First-principles data

| formula | symmetry | system | functional | remark | result |
|---|---|---|---|---|---|
| 4H-silicon carbide | P63mc | platinum-for-silicon substitution, 4H polytype, charge -1, spin 3/2, on the hexagonal site of Si, about C3v symmetry, nucleus: C with 4 Si at 1.87 to 1.90 Å, 4.8 Å from the atom with the most spin, mean of 3 alike | HSE06 | - | carbon-13 contact hyperfine coupling 3.92 MHz; axial component b of the carbon-13 hyperfine tensor (A∥ = a + 2b) 0.59 MHz; Voronoi spin population of the atom 0.016 electrons; s-projected spin magnetization within the atom's PAW sphere 0.002 electrons; site-projected net spin of p character (PAW sphere) 0.008 electrons |
| adsorbed OH on Cu(100) with a c(2×2) Cl overlayer at 0.5 ML coverage in four-fold hollow sites | - | not dissociated, surface concentration 0.99E14 cm-2 | rev-vdW-DF2 | not checked against measurements | electronic adsorption energy ΔE_ads, exothermic negative -2.44 eV |
| gaseous Ru(NH2NH)Cl3 | - | - | ωB97M-V//ωB97X-D3(BJ) | - | relative energy of the singlet (triplet taken as zero) 3.4 kJ mol⁻¹; energy of the quintet relative to the triplet 33.6 kJ/mol |
| Ga-Zn-O in the amorphous phase (Ga:Zn at. ratio 5:1) | - | O atom (bonded to 1 Ga and 2 Zn; 3.30 Å from the defect) at interstitial H (charge -1; as a hydroxyl; nearest metals Ga at 2.5 Å, Ga at 2.5 Å, Ga at 2.5 Å, Zn at 2.6 Å and Ga at 3.2 Å) | r2SCAN | not checked against measurements; a learned potential made the glass; metals trap two of the electrons; without the cell's charged background, about 0.2 eV higher per unit of positive charge; with the core hole its sign may differ | ΔEB(O 1s, initial state) with respect to the pristine-film O average -0.55 eV; initial-state O 1s core-level binding energy shift relative to the same atom in the defect-free structure 0.03 eV |
| interstitial O near the interface of amorphous HfO2 on amorphous InGaZnO4 | - | 0.0 Å into the amorphous HfO2 from interface 1, bonded to 2 O at charge +2, bonded to 1 Ga + 1 Hf + 1 Zn at charge -2 | TASK | one site in one model; one charge is only metastable; the glass itself may hold the carrier; includes a wider rearrangement of the stack; the defect moves or rebonds away from this site; not converged with the cell's size; its depth differs with its charge; the same calculation in HSE06 missed its lab check | trap energy ET − EV for the -1/-2 transition, with respect to the a-InGaZnO4 valence band -0.09 eV |
| underdense amorphous InGaZnO4 of density 5.53 g/cm³ | - | metal atom (of those within 4 Å) whose 1s level changes most at an O vacancy (charge +2) | LAK ΔSCF on r²SCAN geometries | not checked against measurements; a learned potential made the glass; some sites include a lasting rearrangement of the glass | 1σ width of the Zn 2p core-level shift (CLS) distribution for the 9 sites where that species is Zn 0.41 eV |
| interstitial C near the interface of SiO2 on 4H-SiC(1-100) | - | 6.2 Å into the 4H-SiC from interface 2, bonded to 1 C + 2 Si at charge +2, bonded to 4 Si at charge -2 | TASK | one site in one model; shallow levels aren't counted; the defect moves or rebonds away from this site; its depth differs with its charge | lowest-formation-energy charge state with the Fermi level at the valence band edge of 4H-SiC 2 e; equilibrium defect charge with EF aligned to the bottom of the conduction band of 4H-SiC -2 e |
| In-Zn-O in the amorphous phase (In:Zn at. ratio 1:3) | - | O atom (bonded to 1 In and 3 Zn at 1.97 to 2.07 Å), pristine, quenched model 7 | r²SCAN with semicore states | such values missed their lab check; a learned potential made the glass | ¹⁷O quadrupolar coupling constant C_Q -3.34 MHz |
| gaseous hmds | - | name: bis(trimethylsilyl)aminyl radical | G0W0@ωB97X-D3(BJ)//ωB97X-D3(BJ) | not checked against measurements | binding energy of occupied level 1, counted from the highest, with levels of like energy grouped 9.1 eV; binding energy of occupied level 2, counted from the highest, with levels of like energy grouped 9.5 eV; binding energy of occupied level 3, counted from the highest, with levels of like energy grouped 9.9 eV; binding energy of occupied level 4, counted from the highest, with levels of like energy grouped 10.8 eV; binding energy of occupied level 5, counted from the highest, with levels of like energy grouped 11.1 eV; binding energy of occupied level 6, counted from the highest, with levels of like energy grouped 11.6 eV |
| gas-phase formation of IrI(CO)3 and HCl from IrCl(CO)3 and HI by protonolysis | - | - | transition-state theory with Eckart tunneling on ωB97M-V//ωB97X-D3(BJ) | this method missed its lab check on rates | log10(k∞/cm³ molecule⁻¹ s⁻¹) at 100 °C -17.5; log10(k∞/cm³ molecule⁻¹ s⁻¹) at 200 °C -16.7; log10(k∞/cm³ molecule⁻¹ s⁻¹) at 300 °C -16.1; log10(k∞/cm³ molecule⁻¹ s⁻¹) at 400 °C -15.7 |
| gaseous Mn(OH)(hfac) | - | name: (hexafluoroacetylacetonato)(hydroxo)manganese | ωB97M-V without VV10//ωB97X-D3(BJ) | not checked against measurements | orientationally averaged static electronic polarizability 15.5 Å^3 |
| freestanding Hf0.5Zr0.5O2 membrane with (211) faces and 5 cation layers, derived from the antipolar orthorhombic Pbca polymorph | - | indexed with a = 10.0 Å, b = 5.2 Å, c = 5.1 Å, Hf and Zr on alternating planes, each surface with 4 NH in place of O per 90 Å² | LDA on r²SCAN+rVV10 geometries | not checked against measurements | surface energy per unit area (mean of both faces, relative to the crystal and free NH3 and H2O at 0 K) 2.17 J m⁻²; energy with respect to the bulk monoclinic (P21/c) phase and isolated NH3 and H2O molecules at 0 K 639.3 meV per cation; bulk energy of the parent phase with respect to monoclinic P21/c bulk 26.8 meV per cation; ΔE per O → NH substitution vs. the bare slab (NH3 in, H2O out, negative if favorable) 0.965 eV |
| hexagonal La2O3(0001) hydroxylated to 10.0 OH groups per nm² | - | band of the La-O stretch of O bonded to Hf and three La (the higher in wavenumber of 2 such; one mode per cell) at the reacting site after the step O-H* + O-HfCl3* → (O)2HfCl2* + HCl (earlier: HfCl4 binds at O-H and loses Cl as HCl), cell covering 1.2 square nanometres | rev-vdW-DF2 | such values missed their lab check in r2SCAN+rVV10; one of several forms of this termination; the product may have lower forms; less sure, as it couples to atoms that were held | harmonic normal-mode frequency 414 cm-1 |
| near-interface Si dangling bond with two O and one Si back-bonds at SiO2 on Si(111) | - | 1.4 Å into the amorphous SiO2 from interface 1, total charge 0, reaction: Si• + HCl → Si-Cl + H | r2SCAN | one path at one site in one model; the released atom ends up bonded, not free; more than one step, with one saddle converged; not checked against measurements | ETS − EFS 1.48 eV |
| Ga-Zn-O in the amorphous phase (Ga:Zn at. ratio 1:1) | - | O atom (bonded to 2 Ga and 1 Zn; 3.20 Å from the defect) at an O vacancy holding one H (charge +1; as H on metal; the missing O was bonded to 2 Ga and 1 Zn; nearest metals Ga at 1.6 Å, Ga at 2.0 Å, Zn at 2.5 Å, Zn at 3.1 Å and Zn at 3.3 Å) | r2SCAN | not checked against measurements; a learned potential made the glass; without the cell's charged background, about 0.2 eV higher per unit of positive charge; with the core hole its sign may differ | ΔEB(O 1s, initial state) with respect to the pristine-film O average -0.68 eV; initial-state O 1s core-level binding energy shift relative to the same atom in the defect-free structure 0.01 eV |
| phosphosilicate glass (PSG) with P:Si = 1:8 (Si32P4O74 model) | - | reaction Si-O + H2S → Si-SH + H-O of one molecule with one Si-O bond, single site chosen for a low-energy product: bond length 1.63 Å, Si under attack with 4 O neighbors, departing O with 2 Si neighbors and a bond angle of 137° | r²SCAN+rVV10 | the glass is a bond-switching model | calculated Eg (Γ point, unreacted cell without the molecule) 5.94 eV; calculated cell bandgap at the Γ point with the molecule adjacent, prior to reaction 4.65 eV; calculated E_LUMO − E_HOMO at Γ for the TS cell 4.67 eV; calculated Eg(Γ) of the product cell 4.85 eV |
| hydroxyl-terminated α-Al2O3(0001) (15.3 μ-OH/nm²) | - | band of the O-H stretch of hydrogen-bonded OH bonded to two Al (the higher in wavenumber of 2 such; 3 modes per cell) at the reacting site after the step O-H* + Si(nPr)Cl3 → O-Si(nPr)Cl2* + HCl, cell covering 1.4 square nanometres | rev-vdW-DF2 | not checked against measurements; the product may have lower forms | integrated IR absorption intensity per cell, polarised along the surface normal 210 km/mol |
| SiH4 adsorbed on Co/Si-terminated CoSi(100) precovered with 4.3 PF3 per nm² | - | 1.17 nm² cell | RPBE//rev-vdW-DF2 | the same calculation in rev-vdW-DF2 missed its lab check on clean surfaces | adsorbate binding energy (negative = attractive) -0.22 eV |
| amorphous InGaZnO_x (In/Ga/Zn molar ratio 1/3/2) | - | O atom (of a hydroxyl; neighbours Ga at 1.95 Å (which has 4 O), Zn at 2.00 Å (5 O), Zn at 2.22 Å (4 O); H at 1.003 Å; 1.0 Å from the defect) at interstitial H (charge +1; as a hydroxyl; nearest metals Ga at 2.3 Å, Zn at 2.4 Å, Zn at 2.5 Å, Zn at 2.7 Å and Ga at 2.9 Å) | r²SCAN with a full core hole | such values missed their lab check; a learned potential made the glass; includes a lasting rearrangement of the glass | O K-edge absorption onset shift relative to the same atom without the defect 1.56 eV; O K-edge NEXAFS centroid shift referenced to the same atom without the defect 1.31 eV |
| in-plane C_S–C_S neighbour pair in unsupported monolayer 2H-WS2 | - | - | HSE06 | not checked against measurements | pair binding energy (neutral pair from neutral constituents, positive = bound) 0.05 eV |
| non-polar orthorhombic (Pbcn) HfO2 with La on 12.5% of the cation sites and compensating vacancies on 3.12% of the O sites, with the dopants clustered on neighbouring sites | - | stress-free, Hf28La4O62 cell | PBEsol | not checked against measurements | smallest pseudocubic lattice constant 5.010 Å; intermediate pseudocubic lattice constant 5.224 Å; pseudocubic long-axis length 5.653 Å |
| β-Si3N4 (0001) slab with 6.0 surface NH2 and 6.0 surface NH per square nanometer | - | etch step (*N)2SiF2 + HF(g) + HF(g) → (*N)SiF3 + *NH + HF(g) (HF breaking the Si-N back bond, with a second HF as the proton's relay; once the site has reacted with 1 HF; the site also has a dative bond to *NH2), simulation cell with a 1.50 nm² cross-section parallel to the surface | rev-vdW-DF2//r²SCAN+rVV10 | not checked against measurements; a proton is already shared or passed in the adsorbed state | combined adsorption energy of the two reactant molecules before reaction (negative = exothermic) -1.62 eV |
| clean nickel (111) surface | - | ordered monolayer of the carboxylic acid C13H26O2 (R-COOH → RCOO* + ½ H2, R = dodecyl), 4.81 molecules/nm², 1 per cell | rev-vdW-DF2 | not checked against measurements | monolayer formation energy per molecule from the uncoated substrate and the vapor (negative values favorable) -1.80 eV; area-normalized reaction energy with respect to the uncoated substrate and the vapor (negative values favorable) -8.7 eV/nm²; work function of the surface without the monolayer 5.36 eV |
| bare Pt(111) surface | - | O atom (bonded to H and C; donating an H bond to O) of intact adsorbed hexafluoroacetylacetone (enol), coverage = 0.94/nm2 | r²SCAN+rVV10 | - | O–H bond length 1.00 Å; O–C bond length 1.34 Å; H-to-acceptor separation in the H bond donated to oxygen 1.65 Å; z coordinate relative to the highest non-hydrogen atom of the slab without adsorbate 2.7 Å |
| reaction NiCp(NO)* → Ni(cyclo[CCHCHCHCH])(NO)* + H* on Al/Ni-terminated NiAl(110) precovered with 3.0 (Cp) per nm² | - | 1.64 nm² of surface per periodic cell | rev-vdW-DF2 | this method missed its lab check on clean surfaces' barriers | forward activation barrier from the adsorbed reactant 1.83 eV |
| ZrSiO4 | I41/amd | vacancy of Si, charge 0, spin 1, about C1 symmetry | PBEsol on HSE06 geometries | such values missed their lab check; a lower, rearranged state exists; the state is in doubt; not corrected for spin contamination | DSS 44361 MHz; spin-spin ZFS parameter abs(ESS) 204 MHz |
| gaseous Al(OiPr)2 | - | name: diisopropoxoaluminium | binary-encounter-Bethe (BEB) theory on G0W0 levels//ωB97X-D3(BJ) | not checked against measurements | electron energy at the peak of the ionisation cross section 74 eV |
| diffusion of the interstitial N along the (114)[1-10] symmetric tilt grain boundary in C11b MoSi2 | - | - | r2SCAN | not checked against measurements | energy barrier to migration along [1-10] 1.88 eV; energy barrier to migration along [22-1] 1.88 eV; lowest-direction migration energy relative to bulk 0.92 eV; migration barrier in the easiest direction minus the bulk's, plus the segregation energy -1.66 eV |
| polar orthorhombic (Pca21) Hf0.5Zr0.5O2 with Y on 12.5% of the cation sites and compensating vacancies on 3.12% of the O sites | - | (001) film at 0% biaxial strain, one quasi-random Hf14Zr14Y4O62 cell, uniform polarization reversal with oxygen crossing the cation planes, through Pbcm | PBEsol | the same calculation in r2SCAN+rVV10 missed its lab check; real films switch at far lower fields | forward-switching intrinsic Ec, from the steepest gradient of the energy–polarization path 20.9 MV/cm; Ec (intrinsic, max. path slope, backward) 28.6 MV/cm |
| bare W(110) surface | - | C atom (in C5H4; bonded to H and 2 C, and to W of the surface; one of 2 alike) of the adsorbed product of the step C5H5* → C5H4* + H* (earlier: Cp is adsorbed alone), coverage = 0.88/nm2 | PBEsol ΔSCF on r²SCAN+rVV10 geometries | not checked against measurements; the product may have lower forms | core-level C 1s binding-energy shift (relative to C bonded to H and 2 C in gaseous CpH, C-C 1.35 to 1.46 Å, after adding the adsorbate-free surface's work function) -0.68 eV |
| cobalt diffusion along the (11-24)[1-100] symmetric tilt grain boundary in hexagonal close-packed ruthenium | - | - | RPBE | the same calculation in r2SCAN missed its lab check | [1-100] diffusion activation energy, migration plus any defect formation 2.33 eV; [22-4-3] diffusion activation energy, migration plus any defect formation 2.10 eV; minimum activation energy over directions, referenced to bulk diffusion -2.49 eV; lowest grain-boundary diffusion activation energy relative to bulk, including the segregation energy -2.79 eV |
| Pb2ZrTiO6 (PZT 50/50) | R3m | platinum-for-titanium substitution, growth conditions chosen to minimise the dopant's formation energy, chemical potentials of -0.12 eV (Pt) and -8.05 eV (Ti) referenced to the elements | r²SCAN with HSE06 band edges + a polaron self-interaction correction | not checked against measurements | ΔEf(q = +1) with the Fermi energy at the VBM -0.22 eV |